r2SCAN with HSE06 band edges run on triclinic Y3CuO6 (P-1, triclinic), Cl replacing O, site 2i at 0.15 0.29 0.39 finished: (+1/0) thermodynamic transition level above the valence band edge = 1.35 eV, (+1/0) thermodynamic transition level below the conduction band edge = 0.90 eV
r2SCAN run on 4H-SiC (P6_3mc, hexagonal), N replacing C paired with O replacing C finished: complex binding energy ((N_C-O_C)^+3 formed from N_C^+1 + O_C^+2, isolated defects minus complex) = -0.87 eV, complex binding energy ((N_C-O_C)^+2 formed from N_C^+1 + O_C^+1, isolated defects minus complex) = -0.40 eV, complex binding energy ((N_C-O_C)^+1 formed from N_C^+1 + O_C^0, isolated defects minus complex) = 0.20 eV
r2SCAN+rVV10 with HSE06 band edges run on antifluorite K2Te, K vacancy defect (remark: further charges may be stable) finished: zero-phonon line for electron capture in charge state 0 = 1.82 eV, Franck–Condon relaxation energy on electron trapping by the 0 charge state = 0.43 eV, average phonon energy for electron capture in charge state 0 = 15 meV, lower limit of the Huang-Rhys parameter for electron capture at q = 0 = 28.6, classical barrier for electron capture by multiphonon emission at a center of charge 0 = 1.12 eV, photoluminescence peak energy for radiative recombination of a conduction-band electron with the defect in charge state 0 = 1.39 eV
r2SCAN+rVV10 with HSE06 band edges run on monoclinic Ba2Sr3As4 (P2_1/c, monoclinic), H interstitial (remark: further charges may be stable) finished: (+1/-1) thermodynamic transition level above the valence band edge = 0.56 eV, (+1/-1) thermodynamic transition level below the conduction band edge = 0.73 eV
HSE06 run on tetragonal Ba3Hf2O7 (I4/mmm, tetragonal), Ba interstitial (remark: further charges may be stable) finished: (+2/+1) thermodynamic transition level above the valence band edge = 4.61 eV, (+2/+1) thermodynamic transition level below the conduction band edge = 0.58 eV, (+1/0) thermodynamic transition level above the valence band edge = 4.75 eV, (+1/0) thermodynamic transition level below the conduction band edge = 0.44 eV
r2SCAN+rVV10 run on trigonal La6Co2Ni (P-31m, trigonal) finished: vertical distance between the top and bottom atoms of a layer = 2.84 Å, single-layer strain on separation from the parent crystal = 2.4 %, bulk interlayer spacing = 6.61 Å, shortest interlayer contact = 4.21 Å
r2SCAN run on (111)-oriented monoclinic Gd2Ti2O7 surface (C2/m, monoclinic), terminated by O over GdO, from the bulk band edges finished: conduction band minimum below the vacuum level = 2.1 eV
r2SCAN+rVV10 run on monoclinic Rh2TiTe3 (P2_1/m, monoclinic) finished: Rh–Te nearest-neighbor distance = 2.58 Å, Rh–Ti nearest-neighbor distance = 2.70 Å
r2SCAN+rVV10 run on Sb2Se3 (C2/m), (20-1) surface, ending in Se over Sb, from the bulk band edges finished: conduction band minimum below the vacuum level = 4.2 eV [experiment: Sb2Se3 (Pnma): electron affinity 4.15 eV]
r2SCAN with HSE06 band edges run on orthorhombic LiZn(CO3)(OH) (Pmn2_1, orthorhombic), Zn interstitial (remark: further charges may be stable) finished: (+2/0) thermodynamic transition level above the valence band edge = 3.55 eV, (+2/0) thermodynamic transition level below the conduction band edge = 2.37 eV, (0/-2) thermodynamic transition level above the valence band edge = 5.11 eV, (0/-2) thermodynamic transition level below the conduction band edge = 0.81 eV
r2SCAN run on (100)-oriented monoclinic Ca3Zn2Al4 surface (C2/m, monoclinic), terminated by Ca over Al finished: work function φ = 2.9 eV
r2SCAN with HSE06 band edges run on β-GaAlO3, Cr replacing Ga finished: (+3/+2) thermodynamic transition level above the valence band edge = 0.17 eV, (+3/+2) thermodynamic transition level below the conduction band edge = 4.97 eV, (+2/+1) thermodynamic transition level above the valence band edge = 1.00 eV, (+2/+1) thermodynamic transition level below the conduction band edge = 4.14 eV, (+1/0) thermodynamic transition level above the valence band edge = 2.84 eV, (+1/0) thermodynamic transition level below the conduction band edge = 2.30 eV